Relaxed structures from a DFT study of a Ga vacancy near the interface of HfO2 on GaAs(110)

They can include metastable forms and reference structures, such as a clean host or a free molecule. Learned potentials proposed many of the starting structures, and made any amorphous part.

A periodic cell (As48Ga47H4Hf39O78, charge -1), relaxed in r2SCAN:
216
Lattice="11.3358 0 0 0 12.0234 0 -0.0142 0.5917 27.5038" pbc="T T T"
As 7.124 0.096 0.071
Ga 8.247 2.278 0.159
As 1.306 0.121 0.293
As 6.926 4.389 0.286
Ga 2.926 2.04 0.467
As 1.429 4.052 0.474
Ga 8.519 6.187 0.646
Ga 2.716 10.171 0.602
As 7.388 8.352 0.697
Ga 8.782 10.393 0.653
Ga 2.692 6.067 0.836
As 1.328 8.106 0.761
As 9.85 2.183 2.205
Ga 5.979 0.146 2.31
Ga 0.045 0.181 2.377
As 4.416 2.11 2.441
Ga 11.315 4.109 2.443
Ga 5.698 4.216 2.43
As 4.366 10.237 2.413
As 4.394 6.273 2.532
As 9.968 6.174 2.575
Ga 5.845 8.295 2.647
Ga 11.21 8.29 2.715
As 9.909 10.316 2.833
Ga 8.505 2.222 4.318
As 1.485 0.253 4.366
Ga 2.962 2.175 4.41
As 1.482 4.15 4.383
As 7.116 4.226 4.428
Ga 2.889 10.275 4.428
As 7.244 0.138 4.482
Ga 2.885 6.154 4.485
Ga 8.453 6.287 4.512
As 1.478 8.182 4.569
As 7.308 8.431 4.607
Ga 9.061 10.655 5.534
Ga 11.135 12.075 6.162
As 9.94 2.24 6.317
Ga 5.694 0.223 6.363
Ga 0.073 4.176 6.386
Ga 5.689 4.167 6.428
Ga 5.709 8.175 6.419
As 4.292 10.208 6.423
As 4.256 2.184 6.461
As 4.29 6.173 6.47
As 9.998 6.2 6.463
As 11.265 8.362 6.516
Ga 8.478 10.13 8.044
Ga 8.501 2.173 8.313
As 1.258 12.137 8.306
Ga 2.762 2.079 8.405
As 1.445 4.15 8.391
As 7.096 4.181 8.428
Ga 2.796 10.235 8.368
As 7.089 12.185 8.357
Ga 2.879 6.12 8.461
Ga 8.493 6.214 8.454
As 1.457 8.129 8.459
As 7.035 8.18 8.47
As 9.953 2.173 10.304
As 9.897 10.14 10.268
Ga 5.641 12.178 10.31
As 4.175 2.123 10.433
Ga 5.593 4.149 10.4
Ga 0.029 4.171 10.361
As 9.91 6.156 10.445
Ga 5.606 8.22 10.437
As 4.146 10.201 10.424
Ga 11.313 12.144 10.432
As 4.228 6.187 10.514
Ga 11.319 8.162 10.47
Ga 8.47 2.25 12.218
As 7.246 12.158 12.179
As 1.482 4.148 12.332
Ga 8.343 6.197 12.337
As 6.993 4.166 12.413
As 6.993 8.223 12.435
Ga 8.567 10.1 12.356
Ga 2.87 2.1 12.546
As 1.413 8.112 12.517
Ga 2.709 10.204 12.463
Ga 2.922 6.128 12.625
As 1.311 12.207 12.572
Ga 5.659 12.076 13.919
Ga 11.282 4.473 14.148
As 9.976 2.31 14.193
As 9.635 6.228 14.393
Ga 11.143 8.187 14.388
As 4.119 10.221 14.397
As 4.315 2.037 14.539
Ga 5.662 4.147 14.509
Ga 5.62 8.241 14.493
As 9.746 10.176 14.626
Ga 11.098 12.201 14.597
As 4.259 6.176 14.733
H 8.917 2.353 15.274
O 1.108 5.022 15.443
O 6.468 11.677 15.591
H 6.558 8.459 15.723
O 7 4.127 15.949
O 0.385 8.01 16.297
O 0.072 0.715 16.505
Hf 4.358 11.934 16.603
Hf 8.313 5.615 16.724
Hf 1.558 6.251 16.806
O 8.652 7.902 17.207
O 9.065 3.827 17.291
Hf 10.234 9.068 17.318
O 6.518 6.305 17.429
Hf 7.226 11.619 17.377
O 3.078 1.198 17.471
O 5.848 1.204 17.458
O 2.724 10.758 17.479
Hf 10.382 2.329 17.629
Hf 6.914 2.874 17.616
O 3.229 7.497 17.631
O 8.52 1.321 17.681
O 2.884 4.922 17.702
O 5.365 10.519 17.768
O 8.98 10.672 17.799
O 5.084 3.789 17.856
Hf 4.629 5.952 18.016
O 0.247 5.555 18.061
Hf 1.287 12.199 18.055
O 1.072 2.473 18.2
Hf 3.201 3.029 18.387
Hf 3.701 9.304 18.477
O 8.712 5.956 18.736
O 0.061 10.426 18.679
Hf 7.416 7.577 18.926
O 10.801 0.942 19.128
O 10.611 7.953 19.057
O 5.275 7.77 19.232
O 7.247 11.801 19.485
Hf 10.543 5.944 19.643
Hf 9.321 11.696 19.605
O 7.154 3.229 19.658
O 10.412 3.474 19.675
O 2.15 9.079 19.867
O 7.693 9.29 19.866
O 1.928 0.686 19.987
O 4.34 2.154 20.043
O 4.919 5.242 19.982
O 2.244 3.759 20.056
O 4.206 10.37 20.218
Hf 0.711 2.421 20.439
Hf 0.16 9.158 20.379
Hf 6.28 10.484 20.652
O 7.25 6.836 20.83
Hf 8.774 3.4 20.935
O 8.934 1.255 20.979
Hf 5.529 3.462 20.973
O 0.666 6.404 21.045
O 10.132 10.609 21.097
Hf 3.487 0.602 21.246
O 9.408 5.294 21.232
Hf 5.26 6.8 21.276
O 3.287 7.075 21.454
Hf 2.253 5.177 21.569
O 5.424 12.113 21.609
O 10.046 8.051 21.706
Hf 3.127 9.171 21.747
O 5.296 8.832 21.881
O 0.166 1.288 22.092
O 0.879 3.706 22.12
O 7.22 4.348 22.122
O 4.107 4.298 22.247
O 1.141 8.93 22.24
O 7.539 10.86 22.339
O 2.894 1.883 22.585
Hf 8.184 6.273 22.585
O 3.06 11.068 22.573
O 5.926 2.325 22.707
Hf 9.205 9.585 22.768
Hf 9.672 0.897 22.876
O 9.325 2.995 22.856
Hf 0.207 7.264 23.093
O 5.872 6.516 23.192
O 7.748 8.277 23.347
O 1.774 5.895 23.392
Hf 6.258 12.284 23.403
O 9.999 6.06 23.625
Hf 0.945 2.428 23.759
O 10.03 11.152 23.827
Hf 5.805 8.656 23.926
O 3.541 8.82 23.948
Hf 4.229 3.058 23.97
Hf 7.613 3.192 24.031
O 7.911 1.144 24.052
O 10.264 8.611 24.216
O 5.54 10.614 24.297
O 4.593 0.968 24.493
O 7.814 5.343 24.487
O 10.715 1.46 24.626
Hf 3.413 11.398 24.567
O 1.723 12.462 24.657
O 2.427 3.232 24.839
O 4.015 5.056 24.801
O 0.185 4.245 24.931
O 5.927 3.541 25.018
Hf 5.829 5.695 25.225
O 0.907 7.294 25.186
Hf 2.043 5.269 25.318
O 0.981 9.896 25.338
Hf 9.812 5.108 25.395
Hf 11.319 11.688 25.433
O 5.714 7.637 25.58
Hf 2.573 8.556 25.692
O 8.817 3.383 25.785
Hf 10.757 8.601 26.128
O 3.45 10.33 26.315
O 3.142 6.791 26.437
O 9.772 6.798 26.581
O 10.071 10.452 26.671
H 3.928 2.636 26.778
H 6.447 8.99 27.026

A periodic cell (As48Ga47H4Hf39O78, net moment 1 μB), relaxed in r2SCAN:
216
Lattice="11.3358 0 0 0 12.0234 0 -0.0142 0.5917 27.5038" pbc="T T T"
As 7.055 0.119 0.004
Ga 8.208 2.281 0.128
As 1.247 0.11 0.311
As 6.896 4.392 0.304
Ga 2.835 2.044 0.44
As 1.333 4.044 0.446
Ga 8.697 10.374 0.503
Ga 2.655 10.149 0.586
Ga 8.517 6.173 0.665
As 7.338 8.323 0.662
Ga 2.624 6.04 0.813
As 1.274 8.086 0.759
Ga 5.846 0.18 2.198
As 9.825 2.195 2.198
Ga 0.017 0.232 2.416
As 4.298 2.135 2.43
Ga 5.65 4.194 2.431
As 4.306 10.247 2.38
Ga 11.312 4.114 2.473
As 4.292 6.234 2.541
Ga 5.701 8.244 2.516
As 9.958 6.164 2.603
As 9.976 10.246 2.564
Ga 11.314 8.204 2.827
As 7.096 0.175 4.345
Ga 8.519 2.162 4.298
As 1.448 0.227 4.425
Ga 2.903 2.184 4.444
As 1.454 4.201 4.435
As 7.083 4.169 4.423
Ga 2.828 10.177 4.39
Ga 2.791 6.279 4.52
As 7.124 8.187 4.496
Ga 8.537 10.198 4.527
Ga 8.541 6.141 4.613
As 1.348 8.283 4.84
As 9.928 2.206 6.324
Ga 0.01 0.156 6.426
Ga 5.698 0.164 6.352
Ga 5.686 4.161 6.434
Ga 11.294 4.266 6.391
As 4.261 10.221 6.402
As 4.27 2.176 6.466
As 4.281 6.2 6.475
As 10.072 6.408 6.478
Ga 5.69 8.214 6.469
As 10.035 10.123 6.454
Ga 8.522 2.171 8.33
As 7.144 12.166 8.323
As 1.444 4.201 8.356
As 7.086 4.176 8.438
Ga 8.566 6.146 8.352
As 1.411 8.2 8.389
Ga 8.601 10.128 8.446
Ga 2.826 10.196 8.398
As 1.409 0.188 8.466
Ga 2.837 2.168 8.456
Ga 2.85 6.203 8.463
As 7.116 8.178 8.458
As 9.977 2.204 10.317
Ga 5.691 12.161 10.308
Ga 0.068 4.204 10.354
Ga 5.628 4.165 10.417
As 9.917 6.167 10.417
Ga 5.661 8.223 10.428
As 4.192 10.2 10.441
As 4.244 2.142 10.459
As 4.252 6.213 10.502
Ga 0.052 8.124 10.453
As 9.996 10.155 10.488
Ga 0.027 12.199 10.521
Ga 8.491 2.272 12.23
As 7.272 12.174 12.19
As 1.526 4.163 12.321
Ga 8.395 6.208 12.337
As 7.023 4.194 12.422
As 7.022 8.223 12.444
As 1.445 8.11 12.526
Ga 8.572 10.112 12.487
Ga 2.738 10.197 12.477
Ga 2.917 2.117 12.57
Ga 2.969 6.142 12.634
As 1.364 12.225 12.627
Ga 5.673 12.091 13.927
Ga 11.325 4.485 14.142
As 10.006 2.329 14.188
As 9.666 6.229 14.398
Ga 11.172 8.184 14.402
As 4.152 10.222 14.401
Ga 5.692 4.161 14.517
Ga 5.645 8.237 14.499
As 4.346 2.058 14.556
Ga 11.123 12.224 14.622
As 4.288 6.182 14.741
As 9.793 10.186 14.669
H 8.96 2.388 15.281
O 1.149 5.046 15.43
O 6.489 11.683 15.589
H 6.601 8.464 15.712
O 7.017 4.134 15.951
O 0.397 8.017 16.307
O 0.077 0.729 16.511
Hf 4.364 11.939 16.614
Hf 8.324 5.626 16.734
Hf 1.559 6.256 16.823
O 8.658 7.899 17.211
O 9.064 3.831 17.302
Hf 10.239 9.07 17.329
O 6.524 6.309 17.431
Hf 7.232 11.623 17.38
O 3.079 1.202 17.469
O 5.851 1.206 17.46
O 2.729 10.762 17.478
Hf 10.385 2.341 17.647
Hf 6.919 2.879 17.619
O 3.232 7.499 17.629
O 8.525 1.323 17.686
O 2.885 4.927 17.712
O 5.369 10.522 17.768
O 8.978 10.668 17.809
O 5.088 3.792 17.852
O 0.229 5.543 18.048
Hf 4.633 5.953 18.018
Hf 1.291 12.201 18.06
O 1.077 2.476 18.206
Hf 3.205 3.032 18.389
Hf 3.702 9.306 18.478
O 8.711 5.959 18.745
O 0.066 10.427 18.676
Hf 7.416 7.58 18.933
O 10.805 0.943 19.133
O 10.623 7.948 19.057
O 5.274 7.771 19.234
O 7.246 11.803 19.488
Hf 10.543 5.94 19.645
Hf 9.321 11.701 19.606
O 7.154 3.232 19.659
O 10.414 3.472 19.677
O 2.151 9.079 19.866
O 7.693 9.289 19.88
O 1.929 0.683 19.988
O 4.341 2.152 20.043
O 4.917 5.24 19.983
O 2.248 3.758 20.059
O 4.204 10.375 20.219
Hf 0.715 2.419 20.443
Hf 0.16 9.16 20.378
Hf 6.277 10.489 20.652
O 7.247 6.834 20.832
Hf 8.773 3.402 20.936
O 8.929 1.258 20.977
Hf 5.527 3.46 20.973
O 0.666 6.397 21.044
O 10.129 10.608 21.091
Hf 3.487 0.597 21.247
O 9.406 5.293 21.234
Hf 5.256 6.801 21.273
O 3.284 7.073 21.454
Hf 2.256 5.174 21.567
O 5.422 12.113 21.617
O 10.041 8.045 21.695
Hf 3.121 9.171 21.746
O 5.288 8.832 21.883
O 0.16 1.287 22.092
O 0.88 3.705 22.12
O 7.215 4.345 22.123
O 4.105 4.291 22.248
O 1.136 8.927 22.239
O 7.534 10.861 22.343
O 2.888 1.878 22.586
Hf 8.178 6.269 22.586
O 3.054 11.066 22.574
O 5.927 2.323 22.713
Hf 9.195 9.581 22.753
Hf 9.663 0.898 22.871
O 9.318 2.995 22.86
Hf 0.199 7.257 23.081
O 5.868 6.51 23.191
O 7.739 8.273 23.348
O 1.773 5.896 23.39
Hf 6.255 12.279 23.412
O 9.991 6.057 23.626
Hf 0.936 2.427 23.756
O 10.031 11.147 23.807
Hf 5.798 8.654 23.922
O 3.526 8.822 23.95
Hf 4.22 3.051 23.968
Hf 7.597 3.19 24.02
O 7.907 1.143 24.056
O 10.253 8.605 24.199
O 5.534 10.608 24.307
O 4.585 0.964 24.494
O 7.808 5.334 24.489
O 10.705 1.455 24.623
Hf 3.408 11.392 24.566
O 1.714 12.45 24.67
O 2.421 3.223 24.842
O 4.004 5.051 24.797
O 0.177 4.23 24.908
O 5.917 3.537 25.024
Hf 5.817 5.689 25.213
O 0.883 7.283 25.183
Hf 2.03 5.261 25.304
Hf 9.81 5.098 25.392
O 0.958 9.881 25.351
Hf 11.3 11.679 25.412
O 5.681 7.629 25.574
Hf 2.553 8.547 25.683
O 8.807 3.382 25.797
Hf 10.73 8.583 26.11
O 3.418 10.323 26.319
O 3.114 6.778 26.436
O 9.741 6.788 26.584
O 10.004 10.439 26.608
H 3.882 2.614 26.794
H 6.435 8.886 26.961

A periodic cell (As48Ga47H4Hf39O78, net moment 1 μB), relaxed in r2SCAN:
216
Lattice="11.3358 0 0 0 12.0234 0 -0.0142 0.5917 27.5038" pbc="T T T"
As 7.074 0.132 0.015
Ga 8.228 2.297 0.124
As 1.321 0.15 0.271
As 6.903 4.399 0.292
Ga 2.911 2.085 0.447
As 1.427 4.093 0.478
Ga 8.717 10.405 0.529
Ga 8.51 6.186 0.642
Ga 2.703 10.181 0.588
As 7.366 8.35 0.689
Ga 2.705 6.1 0.833
As 1.32 8.121 0.757
Ga 5.904 0.197 2.235
As 9.841 2.2 2.183
Ga 0.075 0.242 2.346
As 4.358 2.141 2.441
Ga 11.325 4.112 2.442
Ga 5.674 4.238 2.434
As 4.342 10.264 2.411
As 9.964 6.169 2.572
As 4.397 6.315 2.553
Ga 5.851 8.349 2.641
As 9.981 10.312 2.621
Ga 11.241 8.245 2.718
Ga 8.498 2.264 4.287
As 1.409 0.209 4.407
As 7.147 0.227 4.383
Ga 2.924 2.142 4.437
As 1.487 4.144 4.39
As 7.1 4.259 4.43
Ga 2.863 10.261 4.428
Ga 2.889 6.162 4.503
Ga 8.495 6.285 4.529
As 1.454 8.176 4.609
As 7.337 8.448 4.629
Ga 8.938 10.611 4.876
Ga 10.963 11.978 6.166
As 9.9 2.201 6.307
Ga 5.703 0.187 6.36
Ga 0.086 4.118 6.39
Ga 5.685 4.16 6.439
As 4.272 10.204 6.426
As 4.264 2.157 6.467
As 9.999 6.144 6.49
As 4.319 6.192 6.478
Ga 5.733 8.219 6.466
As 11.223 8.323 6.576
Ga 8.502 2.158 8.329
As 1.202 12.084 8.298
As 7.138 12.139 8.333
Ga 2.745 2.033 8.398
As 1.458 4.122 8.392
As 7.088 4.157 8.44
Ga 8.614 10.13 8.352
Ga 2.776 10.208 8.383
Ga 2.894 6.102 8.467
Ga 8.498 6.177 8.478
As 1.451 8.095 8.48
As 7.093 8.187 8.488
As 9.961 2.159 10.311
Ga 5.664 12.138 10.298
As 4.18 2.079 10.42
Ga 5.584 4.12 10.408
Ga 0.045 4.153 10.37
Ga 5.619 8.207 10.449
As 4.148 10.181 10.423
As 9.917 6.132 10.462
As 4.238 6.171 10.518
Ga 0.015 8.115 10.52
As 9.962 10.121 10.463
Ga 0.004 12.148 10.477
Ga 8.474 2.238 12.225
As 7.252 12.144 12.18
As 1.502 4.131 12.334
As 6.991 4.147 12.415
Ga 8.345 6.178 12.351
As 1.44 8.09 12.548
As 6.993 8.204 12.453
Ga 8.553 10.089 12.475
Ga 2.722 10.19 12.48
Ga 2.893 2.085 12.554
Ga 2.942 6.11 12.645
As 1.335 12.201 12.597
Ga 5.665 12.073 13.923
Ga 11.295 4.466 14.149
As 9.982 2.308 14.189
As 9.644 6.217 14.396
Ga 11.154 8.175 14.405
As 4.135 10.212 14.405
As 4.326 2.034 14.544
Ga 5.673 4.138 14.521
Ga 5.62 8.225 14.509
Ga 11.108 12.21 14.617
As 4.271 6.16 14.745
As 9.776 10.174 14.674
H 8.927 2.357 15.275
O 1.121 5.026 15.437
O 6.487 11.676 15.585
H 6.571 8.449 15.727
O 7.008 4.124 15.951
O 0.389 8.004 16.304
O 0.078 0.727 16.508
Hf 4.36 11.936 16.608
Hf 8.318 5.618 16.732
Hf 1.56 6.248 16.813
O 8.656 7.903 17.211
O 9.064 3.827 17.298
Hf 10.238 9.072 17.326
O 6.522 6.305 17.432
Hf 7.228 11.617 17.376
O 3.083 1.201 17.472
O 5.852 1.203 17.453
O 2.73 10.762 17.477
Hf 10.387 2.337 17.642
Hf 6.919 2.873 17.619
O 3.232 7.498 17.627
O 8.527 1.32 17.692
O 2.886 4.923 17.706
O 5.371 10.519 17.765
O 8.98 10.669 17.812
O 5.088 3.789 17.858
Hf 4.631 5.953 18.016
O 0.243 5.548 18.059
Hf 1.292 12.201 18.059
O 1.078 2.477 18.205
Hf 3.205 3.031 18.389
Hf 3.704 9.305 18.474
O 8.715 5.96 18.741
O 0.073 10.428 18.671
Hf 7.418 7.583 18.927
O 10.807 0.945 19.134
O 10.621 7.955 19.059
O 5.274 7.773 19.232
O 7.243 11.809 19.486
Hf 10.547 5.95 19.645
Hf 9.315 11.711 19.604
O 7.156 3.235 19.659
O 10.415 3.476 19.677
O 2.155 9.08 19.864
O 7.689 9.293 19.875
O 1.931 0.689 19.989
O 4.343 2.157 20.045
O 4.915 5.245 19.984
O 2.249 3.763 20.06
O 4.205 10.381 20.215
Hf 0.716 2.425 20.441
Hf 0.164 9.169 20.373
Hf 6.277 10.494 20.651
O 7.25 6.838 20.829
Hf 8.776 3.41 20.933
O 8.93 1.267 20.98
Hf 5.53 3.468 20.971
O 0.669 6.407 21.049
O 10.131 10.616 21.087
Hf 3.49 0.606 21.246
O 9.412 5.301 21.233
Hf 5.259 6.808 21.271
O 3.288 7.081 21.457
Hf 2.259 5.181 21.568
O 5.425 12.121 21.616
O 10.047 8.055 21.699
Hf 3.128 9.178 21.742
O 5.295 8.841 21.879
O 0.166 1.295 22.094
O 0.884 3.713 22.124
O 7.219 4.356 22.121
O 4.109 4.3 22.25
O 1.142 8.939 22.238
O 7.54 10.87 22.342
O 2.895 1.887 22.589
Hf 8.186 6.282 22.581
O 3.064 11.072 22.575
O 5.932 2.333 22.713
Hf 9.204 9.595 22.753
Hf 9.669 0.912 22.872
O 9.325 3.007 22.858
Hf 0.209 7.269 23.079
O 5.871 6.525 23.191
O 7.75 8.284 23.34
O 1.776 5.905 23.393
Hf 6.263 12.291 23.406
O 10.001 6.069 23.623
Hf 0.949 2.434 23.755
O 10.039 11.161 23.812
Hf 5.812 8.666 23.919
O 3.542 8.826 23.945
Hf 4.228 3.065 23.97
Hf 7.603 3.203 24.016
O 7.914 1.155 24.056
O 10.261 8.619 24.206
O 5.54 10.622 24.301
O 4.595 0.978 24.498
O 7.814 5.349 24.483
O 10.716 1.471 24.625
Hf 3.42 11.406 24.563
O 1.722 12.463 24.655
O 2.427 3.237 24.844
O 4.01 5.068 24.797
O 0.187 4.254 24.938
O 5.925 3.555 25.02
Hf 5.824 5.707 25.21
O 0.901 7.301 25.188
Hf 2.04 5.277 25.311
O 0.974 9.899 25.345
Hf 9.811 5.117 25.388
Hf 11.315 11.696 25.41
O 5.72 7.649 25.576
Hf 2.571 8.562 25.675
O 8.814 3.396 25.789
Hf 10.75 8.603 26.108
O 3.442 10.334 26.316
O 3.144 6.806 26.439
O 9.756 6.807 26.584
O 10.039 10.461 26.636
H 3.942 2.686 26.787
H 6.386 8.925 27.048

A periodic cell (As48Ga47H4Hf39O78, net moment 1 μB), relaxed in r2SCAN:
216
Lattice="11.3358 0 0 0 12.0234 0 -0.0142 0.5917 27.5038" pbc="T T T"
As 7.055 0.113 0.007
Ga 8.206 2.278 0.124
As 1.247 0.109 0.31
As 6.896 4.387 0.299
Ga 2.83 2.048 0.436
As 1.327 4.046 0.442
Ga 8.701 10.376 0.504
Ga 8.511 6.174 0.65
Ga 2.655 10.152 0.587
As 7.338 8.326 0.66
Ga 2.62 6.042 0.812
As 1.275 8.089 0.76
Ga 5.845 0.178 2.205
As 9.825 2.184 2.196
Ga 0.022 0.227 2.416
As 4.298 2.122 2.419
Ga 5.639 4.187 2.419
As 4.299 10.241 2.389
Ga 11.307 4.101 2.47
As 4.299 6.228 2.528
Ga 5.697 8.247 2.51
As 9.965 6.162 2.579
As 9.974 10.246 2.571
Ga 11.305 8.211 2.82
Ga 8.522 2.159 4.295
As 1.446 0.213 4.429
As 7.094 0.173 4.35
Ga 2.918 2.163 4.442
As 7.071 4.144 4.414
As 1.486 4.178 4.405
Ga 2.824 10.172 4.414
Ga 8.476 6.155 4.513
Ga 2.811 6.27 4.514
As 7.115 8.207 4.495
Ga 8.541 10.22 4.542
As 1.356 8.239 4.822
As 9.931 2.188 6.33
Ga 0.014 0.139 6.437
Ga 5.698 0.17 6.361
Ga 0.064 4.182 6.388
Ga 5.685 4.165 6.438
As 4.265 10.217 6.415
As 4.278 2.171 6.47
As 4.289 6.19 6.478
As 9.924 6.153 6.466
Ga 5.682 8.21 6.472
As 10.036 10.104 6.467
Ga 8.527 2.179 8.345
As 7.139 12.178 8.339
As 1.474 4.195 8.382
As 7.089 4.174 8.444
As 1.405 8.189 8.37
Ga 2.82 10.188 8.407
Ga 8.601 10.166 8.448
As 1.415 0.182 8.473
Ga 2.849 2.16 8.465
Ga 2.858 6.22 8.467
Ga 8.515 6.191 8.454
As 7.105 8.212 8.468
As 9.981 2.204 10.327
Ga 5.687 12.174 10.318
Ga 0.066 4.202 10.36
Ga 5.622 4.178 10.43
As 9.936 6.179 10.443
Ga 0.065 8.147 10.447
Ga 5.654 8.238 10.445
As 4.191 10.209 10.45
As 4.248 2.148 10.473
As 4.255 6.221 10.51
As 9.999 10.162 10.492
Ga 0.032 12.204 10.527
Ga 8.491 2.278 12.238
As 7.274 12.179 12.198
As 1.527 4.173 12.326
As 7.027 4.201 12.428
Ga 8.393 6.219 12.352
As 1.449 8.119 12.528
As 7.025 8.233 12.453
Ga 8.578 10.122 12.489
Ga 2.739 10.208 12.484
Ga 2.914 2.13 12.579
Ga 2.968 6.153 12.64
As 1.367 12.234 12.632
Ga 5.673 12.101 13.932
Ga 11.325 4.492 14.146
As 10.009 2.336 14.193
As 9.67 6.238 14.406
Ga 11.176 8.194 14.403
As 4.153 10.23 14.407
Ga 5.693 4.169 14.523
Ga 5.646 8.248 14.507
As 4.347 2.067 14.562
Ga 11.126 12.231 14.625
As 4.291 6.19 14.746
As 9.796 10.193 14.674
H 8.962 2.395 15.286
O 1.154 5.052 15.431
O 6.49 11.688 15.592
H 6.6 8.474 15.722
O 7.02 4.139 15.954
O 0.401 8.022 16.309
O 0.079 0.733 16.514
Hf 4.367 11.942 16.618
Hf 8.327 5.63 16.737
Hf 1.562 6.261 16.825
O 8.661 7.904 17.214
O 9.067 3.835 17.306
Hf 10.243 9.074 17.331
O 6.527 6.314 17.433
Hf 7.235 11.627 17.382
O 3.081 1.206 17.472
O 5.854 1.21 17.464
O 2.731 10.766 17.481
Hf 10.388 2.344 17.648
Hf 6.922 2.882 17.62
O 3.235 7.503 17.632
O 8.528 1.327 17.687
O 2.887 4.931 17.715
O 5.372 10.526 17.772
O 8.981 10.671 17.811
O 5.09 3.796 17.854
O 0.231 5.546 18.049
Hf 4.636 5.957 18.019
Hf 1.294 12.204 18.062
O 1.08 2.479 18.208
Hf 3.207 3.035 18.389
Hf 3.704 9.31 18.48
O 8.713 5.964 18.748
O 0.068 10.431 18.678
Hf 7.42 7.585 18.934
O 10.807 0.947 19.135
O 10.628 7.95 19.058
O 5.277 7.775 19.236
O 7.249 11.806 19.49
Hf 10.546 5.943 19.647
Hf 9.323 11.704 19.607
O 7.156 3.235 19.66
O 10.417 3.476 19.679
O 2.153 9.081 19.868
O 7.697 9.293 19.884
O 1.93 0.685 19.99
O 4.343 2.154 20.044
O 4.918 5.243 19.985
O 2.251 3.761 20.06
O 4.205 10.379 20.221
Hf 0.718 2.421 20.444
Hf 0.163 9.164 20.379
Hf 6.279 10.492 20.653
O 7.25 6.837 20.834
Hf 8.776 3.404 20.936
O 8.931 1.261 20.979
Hf 5.529 3.463 20.973
O 0.668 6.399 21.046
O 10.131 10.611 21.092
Hf 3.49 0.599 21.247
O 9.408 5.295 21.235
Hf 5.259 6.805 21.273
O 3.286 7.076 21.456
Hf 2.26 5.176 21.568
O 5.424 12.116 21.619
O 10.043 8.047 21.695
Hf 3.123 9.173 21.748
O 5.29 8.836 21.885
O 0.161 1.289 22.093
O 0.883 3.707 22.121
O 7.217 4.347 22.124
O 4.107 4.292 22.249
O 1.138 8.929 22.241
O 7.535 10.863 22.345
O 2.89 1.879 22.587
Hf 8.18 6.271 22.587
O 3.056 11.068 22.577
O 5.929 2.325 22.714
Hf 9.197 9.583 22.753
Hf 9.664 0.899 22.872
O 9.321 2.998 22.861
Hf 0.2 7.259 23.08
O 5.87 6.512 23.191
O 7.741 8.275 23.349
O 1.775 5.899 23.391
Hf 6.257 12.28 23.413
O 9.993 6.059 23.627
Hf 0.938 2.428 23.756
O 10.033 11.149 23.808
Hf 5.8 8.656 23.923
Hf 4.221 3.052 23.968
Hf 7.597 3.191 24.018
O 3.529 8.823 23.951
O 7.909 1.144 24.057
O 10.255 8.607 24.199
O 5.536 10.609 24.309
O 4.587 0.965 24.496
O 7.81 5.334 24.489
O 10.707 1.456 24.624
Hf 3.41 11.393 24.568
O 1.716 12.451 24.672
O 2.422 3.224 24.841
O 4.005 5.052 24.797
O 0.179 4.23 24.906
O 5.918 3.538 25.024
Hf 5.818 5.69 25.211
O 0.884 7.284 25.184
Hf 2.031 5.262 25.303
Hf 9.812 5.097 25.39
O 0.96 9.882 25.352
Hf 11.302 11.68 25.412
O 5.683 7.63 25.575
Hf 2.556 8.547 25.684
O 8.809 3.381 25.796
Hf 10.731 8.585 26.108
O 3.42 10.323 26.321
O 3.114 6.778 26.436
O 9.739 6.79 26.579
O 10.007 10.44 26.61
H 3.878 2.623 26.792
H 6.43 8.891 26.964
